Simulation summary

1T-TiSe₂, Nb_{Ti}, -3.6% biaxial strain in the (0001) plane, 1/9 doping by r2SCAN meta-GGA (remark: doubtful: it includes the strain energy of another functional's geometry) => substitutional energy 1.07 eV
ordered Sn₀.₅Ge₀.₂₅Si₀.₂₅ in R3m, In_{Sn} (next to 1 Ge and 3 Si), site fraction 1/14 by optB88-vdW (remark: doubtful: it includes the strain energy of another functional's geometry) => substitutional energy 0.37 eV
InAlN2 in Pmc21, Cd substituting for In, under +0.8% of biaxial strain in the (001) plane (on the ordered crystal's own axes), 1 in 8 by PET-OMat-S+D3(BJ) (machine-learned potential) => substitutional energy 1.69 eV
Pd, Ir_{Pd}, site fraction 1/27 by DFT (PBEsol) => substitutional energy 0.49 eV